Computed values

Ge3Si2Sn (Cm) / GFN1-xTB (tight binding) / lowest optical phonon at the zone centre (negative if imaginary): 51.27 cm⁻¹
BeS (P4/nmm) / r2SCAN+D3(BJ) / highest zone-centre vibration of the computed cell: 698.9 cm⁻¹
Cr2Ni (Fd-3m), on the lattice of Cr2Ir / HSE / magnetic moment: 0.37 μB per atom
V3Mn (P4/mmm) / GGA-PBEsol / volume: 12.1 Å³ per atom
Ru5Cu3 (P-6m2) / HSE / calculated band gap: 0.00 eV
C3Si3Sn2 (Pm) / r²SCAN / volume: 15.1 Å³ per atom
Cu2HgSe2SnTe2 (Fmm2) / r²SCAN / formation energy: -0.25 eV per atom
AgAlO2 (P6_3/mmc), +0.75% biaxial strain in the (11-20) plane / r²SCAN / static dielectric constant: 10.1
Br3Zn (C2), on the lattice of CdBr3 / PET-OMAD-S (machine-learned potential) (remark: without LO-TO splitting) / highest zone-center phonon: 219 cm⁻¹
CoGeV (P6_3/mmc), -2.4% biaxial strain in the (0001) plane / PBEsol+DMFT / largest lasting moment of a d shell in the paramagnet: 0.487 μB / largest instantaneous moment of a d shell: 1.925 μB / mass enhancement of the quasiparticles: 1.495
Pt5S3Se5Te2 (P3m1), -3% biaxial strain in the (0001) plane / rVV10 / lowest optical phonon at the zone centre (negative if imaginary): 11.03 cm⁻¹
ZnHfO3 (R3c) / SCAN+rVV10 / calculated smallest direct gap: 4.207 eV
KCuTe (P-6m2) / GGA-PBEsol / bulk modulus: 33 GPa
TiIr4Al3 (I4/mmm) / GGA-PBEsol (remark: without LO-TO splitting) / highest zone-center phonon: 412 cm⁻¹
ordered Ta0.25Nb0.75Pd2 (C2/m) / revTPSS (remark: doubtful: it includes the strain energy of another functional's geometry) / energy of mixing from TaPd2 and NbPd2 in the Immm structure: 0.106 meV/atom
MgRhY2 (P4/mmm) / HSE / calculated band gap: 0.00 eV
RuTi5 (Cmmm), +3% uniaxial strain along [100], other dimensions held / CHGNet 0.3.0 (machine-learned potential) (remark: doubtful: it relaxed to a cell whose proportions differ from the given one's by over 8%) / lowest optical phonon at the zone centre (negative if imaginary): -79.59 cm⁻¹
Au2Si2Y (I4/mmm) / LDA / lowest optical phonon at the zone centre (negative if imaginary): 55.62 cm⁻¹
Ge4MoNi2Zr (P4mm) / GGA-PBEsol / magnetic moment: 0.03 μB per atom
Cd2SnTe5Zn2 (R3m) / PBEsol+U / calculated smallest direct gap: 0.808 eV
Co2MoTa3 (Fmm2) / PET-OMat-S (machine-learned potential) / lowest optical phonon at the zone centre (negative if imaginary): 103.3 cm⁻¹
CNSi2Ti4 (P-3m1) / LDA / formation energy: -1.21 eV per atom
cubic BaNbO3 / HSE / formation energy: -2.90 eV per atom
AuIn3P4 (I-42m) / r²SCAN (remark: without LO-TO splitting) / highest zone-center phonon: 315 cm⁻¹
ordered Hf0.5Ti0.5Al (P4/mmm) / optB88-vdW / volume: 17.5 Å³ per atom
NbSi4Ti2Zr (Pm) / AM05 / density of states within about 0.2 eV of the Fermi level: 0.458 states/eV per atom
ordered Mg0.5Zn0.5Se (R-3m), -1.2% biaxial strain in the (10-10) plane / r²SCAN / energy relative to the unstrained cell: 2.526 meV/atom / mean in-plane stress, positive in tension: -1.728 GPa
SiSn (P-6m2), -0.8% biaxial strain in the (0001) plane / GFN1-xTB (tight binding) / volume: 27.0 Å³ per atom
AlN3Y2 (Immm), +2.4% biaxial strain in the (010) plane / LDA / volume: 12.7 Å³ per atom
CoP2RuSc (I-4m2) / GGA-PBEsol / elastic constant C33: 350.6 GPa / elastic constant C44: 82.54 GPa / Drude plasma energy (mean over directions): 4.287 eV / Drude plasma energy (in the basal plane): 3.698 eV / Drude plasma energy (along c): 5.271 eV / resistivity times mean free path, ρλ (mean over directions): 13.00 10⁻¹⁶ Ω m²
CSc2Sn (R-3m) / GGA-PBEsol / density of states within about 0.2 eV of the Fermi level: 0.384 states/eV per atom / mean Fermi velocity: 5.122 10⁵ m/s / shear modulus (Hill average): 64.41 GPa / Young's modulus (Hill average): 158.8 GPa / elastic constant C11: 203.8 GPa / elastic constant C12: 60.11 GPa
chalcopyrite GeP2Zn, +3.6% biaxial strain in the (001) plane / evGW@r2SCAN / calculated smallest direct gap: 1.689 eV; vs observed: unstrained GeP2Zn (chalcopyrite, I-42d): smallest direct gap = 2.37 eV (298 K)